Task: estimate the HSE06@PBE result for ordered InSe0.75S0.25 (Cm).
Answer: calculated band gap Eg 1.13 eV

Q: What does GGA-PBEsol give for the (10-10) surface of MgNi2O3 (P-3m1) (10.3 Å film) (remark: doubtful)?
A: The surface energy γ is 1.52 J m-2.